Computed values

compound; case; method; smallest-magnitude principal value of the ¹⁷O hyperfine tensor [MHz]; ¹⁷O HFC principal value Aii (second largest in magnitude) [MHz]; ¹⁷O principal hyperfine coupling constant (largest in magnitude) [MHz]; core-polarization contribution to the ¹⁷O isotropic hyperfine coupling constant [MHz]
baddeleyite-type HfO₂; Os_{Hf} defect, charge +2, spin 1, about C1 symmetry, nucleus: O with 1 Os at 2.09 Å, 3 Hf at 2.22 to 2.30 Å and 2 O at 2.38 to 2.39 Å, 2.09 Å from the atom with the most spin; HSE; -0.68; -3.79; 8.56; -0.91
rock-salt MgO; (Va_{O} + B_{Mg}) complex, charge 0, spin 1/2, about Cs symmetry, nucleus: O with 5 Mg at 1.96 to 2.05 Å, 2.81 Å from the atom with the most spin, mean of 2 alike; HSE; -22.7; -22.8; -36.3; 3.17